First-principles data

r²SCAN gives CsRbNa2Ti2O6 in Amm2 (uniaxial strain ε = +2.4% along [100]) a longest distance from Cs to its first shell of neighbours of 3.727 Å and a mean transverse strain of -0.551 %.
r²SCAN gives Cs4AuCuAs2 in C2/m (at p = 4 GPa) a longest distance from Cs to its first shell of neighbours of 4.136 Å and a change in volume of -14.16 %.
r²SCAN predicts that Cs2SnBrCl3I2 in Fmm2 (+2% (100) biaxial strain) has a longest distance from Cs to its first shell of neighbours of 4.111 Å and a strain normal to the (100) plane of -2.676 %.
r²SCAN predicts that CsRb2MgBr5 in Immm (+1.5% biaxial strain in the (100) plane) has a longest distance from Cs to its first shell of neighbours of 4.030 Å and a strain normal to the (100) plane of -0.781 %.
r²SCAN gives CsH2N in Cm (+1% (100) biaxial strain) (remark: doubtful: two programs disagree under PBEsol) a longest distance from Cs to its first shell of neighbours of 3.562 Å.